Calculated properties

* BiInO3 (bismuth indate) (R3c), (11-20) surface: r2SCAN+rVV10 surface energy 1.20 J/m2
* InK3P2 (Ibam), (211) surface: r2SCAN surface energy 0.31 J/m2